crystal, system, theory, remark, shortest Co-Co distance within the cluster [Å], shortest distance to a surface O atom [Å], net Bader charge on the cluster [e], net Hirshfeld spin moment on the cluster [μB], adhesion energy against the free cluster frozen in this shape (positive if bound) [eV]
Co_6 on clean rutile TiO2(110), energetically preferred 3D or upright adsorption geometry, r2SCAN+rVV10, depends on the slab's thickness, 2.27, 1.98, 2.05, 12.2, 7.42
a 2-atom Co cluster on α-cristobalite SiO2(101) with 4.9 single silanols per nm², lowest heaped or upright form, r2SCAN+rVV10, -, 2.17, 2.04, 0.18, 4.0, 1.41